{"formula": "fluorite-type AuGa2", "xc": "r²SCAN", "density [g cm⁻³]": 9.85, "energy above the convex hull of competing phases [meV/atom]": -79, "cohesive energy of the solid [eV atom⁻¹]": 3.26, "density of states at the Fermi level [per eV per atom]": 0.28}